Relaxed structures from a DFT study of the aqueous cleavage of the Hf-O bond of Hf(OH)3-OY(OH)2(H2O) (a cluster model of doped or mixed HfO2) by H2O2 (keeping its O-O bond); 3 further explicit waters

They can include metastable forms and fragments. Learned potentials proposed many of the starting structures.

The reactants' complex (15 H, 1 Hf, 12 O and 1 Y atoms, singlet), relaxed in B3LYP-D4 in a continuum of water:
29
pbc="F F F"
O 3.993 1.661 0.129
Y 2.087 0.747 -0.07
O 0.821 2.72 -0.423
O 2.571 -1.414 0.767
O 0.412 0.465 1.495
Hf -1.249 -0.836 1.49
O 0.155 -2.3 1.018
O -2.344 -1.609 -0.072
O -1.867 -1.463 3.284
O -1.137 -1.532 -2.433
O -0.791 -0.143 -2.62
O -1.647 1.957 -0.973
O -2.394 0.897 1.422
O 1.715 -0.013 -2.067
H 4.455 2.078 0.868
H 1.131 3.342 -1.098
H 1.668 -1.872 0.869
H 3.121 -1.997 0.223
H -0.049 -3.035 0.423
H -3.219 -1.226 -0.233
H -1.639 -2.328 3.654
H -1.463 1.157 -1.516
H -1.575 -1.541 -1.529
H -0.136 2.501 -0.651
H -1.974 1.604 -0.103
H 0.238 1.302 1.955
H -3.36 0.849 1.459
H 0.215 -0.118 -2.422
H 2.262 0.151 -2.847

The products' complex (15 H, 1 Hf, 12 O and 1 Y atoms, singlet), relaxed in B3LYP-D4 in a continuum of water:
29
pbc="F F F"
O -3.519 0.68 1.303
Y -1.844 0.108 0.143
O -3.228 0.499 -1.783
O -0.423 -0.183 2.017
O -0.789 2.24 0.129
Hf 2.862 0.514 0.225
O 2.613 -1.423 -0.16
O 2.068 0.693 2.117
O 4.843 0.786 0.249
O 1.968 1.276 -1.496
O 1.77 2.203 -0.335
O 0.304 -2.728 -1.085
O -0.306 -0.109 -1.69
O -1.939 -2.091 0.056
H -4.397 1.014 1.511
H -4.034 1.036 -1.718
H 0.52 0.165 2.073
H -0.394 -1.085 2.37
H 1.829 -1.914 -0.481
H 2.514 0.209 2.829
H 5.263 1.644 0.399
H -0.95 2.835 0.876
H -2.827 0.717 -2.639
H 0.213 -3.48 -1.688
H 0.524 0.449 -1.659
H 0.01 -1.043 -1.691
H -2.276 -2.644 0.774
H -0.586 -2.618 -0.61
H 0.211 2.25 -0.037

An intermediate (15 H, 1 Hf, 12 O and 1 Y atoms, singlet), relaxed in B3LYP-D4 in a continuum of water:
29
pbc="F F F"
O 0.08 1.056 -3.454
Y 0.71 0.296 -1.599
O 1.588 2.165 -0.485
O -0.176 -1.848 -2.053
O -1.054 0.726 -0.249
Hf -1.183 0.822 1.915
O -3.208 0.98 1.498
O -1.495 1.35 3.862
O 0.16 2.42 1.621
O 0.308 -0.623 2.304
O -1.041 -1.256 2.149
O -0.89 -3.043 0.193
O 2.9 -0.156 -2.478
O 1.702 -0.984 0.158
H -0.127 1.255 -4.372
H 2.534 2.19 -0.279
H -0.495 -2.333 -1.233
H -0.881 -1.92 -2.714
H -3.83 0.964 2.238
H -2.207 1.885 4.233
H 0.584 2.809 2.398
H -1.914 0.606 -0.678
H 1.083 2.32 0.396
H -0.959 -2.357 0.924
H 3.5 -0.793 -2.06
H 3.063 -0.216 -3.432
H 1.838 -1.932 0.009
H -1.751 -3.485 0.175
H 1.16 -0.902 1.015

An intermediate (15 H, 1 Hf, 12 O and 1 Y atoms, singlet), relaxed in B3LYP-D4 in a continuum of water:
29
pbc="F F F"
O -2.06 -0.03 -1.521
Y -0.406 1.614 -1.496
O 0.004 3.451 -2.397
O 0.569 0.236 -3.12
O 1.037 0.678 -0.085
Hf 1.183 -1.459 0.422
O 3.136 -1.145 0.954
O 1.331 -1.712 -1.659
O 1.441 -3.429 0.908
O -0.958 -1.778 -0.038
O -1.859 -1.871 1.103
O -1.536 2.493 0.369
O 0.289 -0.912 2.276
O -0.923 1.407 2.688
H -2.943 0.177 -1.182
H 0.069 4.308 -2.829
H 1.303 0.587 -3.647
H 0.923 -0.587 -2.617
H 3.559 -0.277 0.91
H 1.099 -2.574 -2.031
H 0.721 -4.072 0.86
H -1.262 -1.532 1.821
H -1.679 -0.79 -0.933
H -1.329 2.086 1.267
H -1.558 3.453 0.497
H 1.371 1.257 0.616
H 0.643 -1.314 3.082
H -0.459 0.526 2.556
H -1.706 1.206 3.222

An intermediate (15 H, 1 Hf, 12 O and 1 Y atoms, singlet), relaxed in B3LYP-D4 in a continuum of water:
29
pbc="F F F"
O -1.774 -0.116 -1.82
Y -0.417 1.571 -1.495
O -0.761 3.33 -2.639
O 1.221 0.585 -2.879
O 0.963 0.701 0.086
Hf 1.322 -1.386 0.533
O 3.175 -1.038 1.251
O 1.655 -1.563 -1.517
O 1.412 -3.362 0.969
O -0.892 -1.826 -0.238
O -1.879 -1.873 0.819
O -1.592 2.407 0.367
O 0.108 -0.965 2.236
O -0.893 1.444 2.728
H -2.739 -0.071 -1.842
H -0.481 4.244 -2.766
H 1.443 -0.309 -2.443
H 1.004 0.404 -3.805
H 3.629 -0.19 1.151
H 1.419 -2.381 -1.976
H 0.71 -4.017 1.075
H -1.322 -1.509 1.571
H -1.304 -1.12 -0.921
H -1.359 2.067 1.283
H -1.79 3.351 0.455
H 1.015 1.263 0.874
H 0.285 -1.493 3.029
H -0.519 0.525 2.583
H -1.64 1.327 3.333

An intermediate (15 H, 1 Hf, 12 O and 1 Y atoms, singlet), relaxed in B3LYP-D4 in a continuum of water:
29
pbc="F F F"
O 3.394 -1.478 1.375
Y 1.759 -0.547 0.453
O 0.976 0.762 2.261
O 0.272 -2.192 1.382
O -0.077 1.004 -0.421
Hf -2.342 0.405 0.02
O -4.3 0.394 0.5
O -1.578 1.16 1.799
O -2.688 1.697 -1.518
O -1.791 -1.267 -1.135
O -2.024 -1.646 0.299
O 1.013 1.154 -2.782
O 0.782 -1.733 -1.368
O 2.876 0.608 -1.056
H 4.186 -1.86 1.763
H -0.02 0.93 2.196
H 0.168 -2.157 2.344
H -0.649 -2.024 0.992
H 0.089 1.879 -0.033
H -2.183 1.305 2.54
H -2.121 1.785 -2.296
H -0.22 -1.581 -1.349
H -4.671 -0.201 1.167
H 1.856 0.99 -2.241
H 0.182 1.1 -1.395
H 1.078 -1.394 -2.227
H 1.149 0.432 3.156
H 3.793 0.422 -1.298
H 1.089 2.054 -3.133

An intermediate (15 H, 1 Hf, 12 O and 1 Y atoms, singlet), relaxed in B3LYP-D4 in a continuum of water:
29
pbc="F F F"
O -1.594 -0.556 -1.438
Y -0.672 1.55 -0.716
O -0.24 3.602 -0.602
O 0.878 0.881 -2.358
O 0.85 0.754 0.745
Hf 1.573 -1.295 0.932
O 3.435 -0.653 1.46
O 1.795 -1.192 -1.164
O 2.096 -3.281 0.974
O -0.55 -1.798 0.55
O -1.444 -1.51 1.665
O -2.15 1.01 1.067
O 0.798 -1.254 2.909
O -2.549 2.176 -2.089
H -1.22 -1.16 -0.708
H -0.247 4.549 -0.773
H 1.314 0.036 -1.971
H 1.597 1.5 -2.557
H 3.702 -0.28 2.31
H 1.984 -1.985 -1.683
H 1.471 -3.992 0.78
H -0.759 -1.416 2.4
H -1.258 -0.903 -2.278
H -3.102 1.063 0.893
H -1.97 0.069 1.357
H 1.417 1.415 1.167
H 1.051 -1.973 3.505
H -3.284 1.572 -2.282
H -2.922 3.071 -2.094

The products' complex (15 H, 1 Hf, 12 O and 1 Y atoms, singlet), relaxed in B3LYP-D4 in a continuum of water:
29
pbc="F F F"
O -1.246 0.451 1.976
Y -1.82 -0.789 0.245
O 0.95 1.504 1.356
O 0.019 -2.093 1.004
O -1.439 1.281 -0.954
Hf 2.396 0.795 -0.226
O 2.325 -0.856 1.051
O 3.182 2.632 0.289
O 4.159 0.287 -1.101
O 1.363 -0.075 -1.845
O 1.061 1.391 -1.733
O -3.989 0.128 -0.263
O -0.878 -1.375 -1.852
O -3.032 -2.452 0.856
H -1.203 0.055 2.858
H 0.044 1.053 1.641
H 0.163 -2.927 0.533
H 0.921 -1.631 1.031
H 3.01 -1.526 0.912
H 3.874 3.022 -0.261
H 5.008 0.618 -0.78
H -1.65 2.082 -0.451
H 0.804 2.461 1.371
H -4.78 -0.433 -0.293
H -0.69 -2.314 -1.999
H 0.018 -0.894 -1.902
H -3.979 -2.594 0.731
H -4.112 0.812 -0.94
H -0.478 1.387 -1.252

The products' complex (15 H, 1 Hf, 12 O and 1 Y atoms, singlet), relaxed in B3LYP-D4 in a continuum of water:
29
pbc="F F F"
O -1.241 -3.312 1.926
Y -0.264 -1.957 0.64
O 1.862 -2.897 1.355
O -1.912 -0.856 -0.336
O -0.219 -3.583 -1.125
Hf 0.032 2.903 -0.553
O 0.556 1.352 -1.881
O -1.335 4.368 -1.008
O -1.81 1.625 -0.426
O 0.969 2.002 1.104
O 0.072 3.14 1.503
O 1.576 4.093 -1.151
O 0.022 -0.153 2.082
O 1.288 -0.864 -0.773
H -1.513 -4.064 2.46
H 2.664 -2.354 1.292
H -2.464 -1.214 -1.045
H -1.86 0.56 -0.406
H 1.182 1.596 -2.577
H 0.379 0.735 1.701
H -2.534 1.958 0.124
H -0.144 -3.281 -2.045
H 1.91 -3.338 2.219
H 2.488 3.772 -1.171
H -1.129 5.309 -0.924
H -0.675 0.069 2.717
H 1.95 -1.308 -1.322
H -0.875 -4.299 -1.134
H 1.024 -0.001 -1.247

The reactants' complex (15 H, 1 Hf, 12 O and 1 Y atoms, singlet), relaxed in B3LYP-D4 in a continuum of water:
29
pbc="F F F"
O -1.981 0.417 -1.048
Y -0.223 1.734 -1.159
O -0.261 3.469 -2.387
O 0.922 0.34 -2.665
O 1.098 0.706 0.377
Hf 1.265 -1.437 0.695
O 3.054 -1.228 1.612
O 2.008 -1.542 -1.281
O 1.174 -3.439 1.068
O -2.95 0.231 1.408
O -1.899 0.817 2.206
O -0.974 2.867 0.789
O -0.085 -0.99 2.258
O -0.675 -1.769 -0.527
H -2.677 0.347 -1.717
H 0.222 4.28 -2.585
H 1.408 -0.421 -2.182
H 1.543 0.719 -3.304
H 3.516 -1.949 2.061
H 2.971 -1.548 -1.369
H 0.384 -3.994 1.075
H -1.176 0.083 2.238
H -2.61 0.333 0.462
H -1.654 3.551 0.688
H -1.354 2.172 1.4
H 1.108 1.202 1.21
H -0.374 -1.736 2.802
H -0.533 -2.251 -1.356
H -1.248 -0.964 -0.765
